Calculated properties

We ran r2SCAN shifted to the HSE06 gap on LiMnPuO6 (P-31c) and found that its n∞ is 2.47, its high-frequency dielectric constant is 6.11, its n at 589 nm is 2.67, its static electronic birefringence is 0.427, its birefringence at a wavelength of 589 nm is 0.508 and its direct-transition absorption onset at α = 1 × 10⁴ cm⁻¹ is 2.63 eV.

We ran r²SCAN on intermetallic VCrMn (#99) and found that its V 3d partial density of states at the Fermi level per eV per V atom is 0.67, its Cr 3d partial density of states at the Fermi level per eV per Cr atom is 0.20 and its Mn 3d partial density of states at the Fermi level per eV per Mn atom is 0.25.

We ran r²SCAN on neptunium diarsenide (NpAs₂) (#129) and found that its shortest As–As distance is 2.83 Å and its nearest-neighbour Np–As distance is 2.89 Å.

We ran r²SCAN on Sr3Au3Zn8 (Immm) and found that its DOS at EF is 0.42 per eV per atom.

We ran r2SCAN + spin-orbit coupling on the tungsten manganese boride WMn₃B₄ (#6) and found that its magnetocrystalline anisotropy K is 1.46 MJ/m³, its magnetic anisotropy energy (MAE) is 0.22 meV per magnetic atom, its magnetocrystalline anisotropy field μ₀H_A is 3.2 T, its magnetic hardness parameter is 1.17, its theoretical (BH)_max is 266 kJ/m³ and its spin-only magnetisation is 1.16 T.

When C₂₀H₂₄N₂O₁₀ (#2) is calculated with r2SCAN+rVV10, the K/G is 2.53, the longitudinal speed of sound is 4.85 km/s, the transverse sound velocity is 2.47 km/s, the mean sound speed is 2.76 km/s, the ΘD is 407 K and the minimum lattice contribution to the thermal conductivity is 1.3 W m-1 K-1.

When the rubidium mercury palladium bromide Rb₂HgPdBr₆ (#139) is calculated with HSE06, the computed minimum direct band gap is 1.74 eV, the computed Eg (with SOC) is 1.52 eV and the computed lowest direct bandgap including spin-orbit interaction is 1.75 eV.

When the rubidium barium neptunium selenide Rb₃Ba₂NpSe₆ (#12) is calculated with r2SCAN+rVV10, the spacing between the uppermost valence band and the next one of like spin is 0.06 eV.

We ran r²SCAN on Zr3Rh2IrGa3 (P-62m) and found that its avg. Im ε_inter for λ from 800 to 2500 nm is 27.

We ran r2SCAN+rVV10 on TaI₂Cl₂ (#71) and found that its incompressibility is 18 GPa.

We ran r2SCAN+U+rVV10 shifted to the HSE06 gap on the cesium nickel gold oxide Cs₂NiAuO₄ (#43) and found that its computed absorption onset relative to the band gap is 0.59 eV, its direct-transition absorption onset at α = 10 × 10⁴ cm⁻¹ is 3.31 eV, its α_direct at λ = 589 nm is 0.00 per μm and its limiting efficiency of a 0.5-micrometre-thick solar cell based on the direct absorption spectrum is 5.0 %.

We ran r²SCAN on NbPdCu2 (Pmmn) and found that its avg. Im ε_inter for λ from 800 to 2500 nm is 32.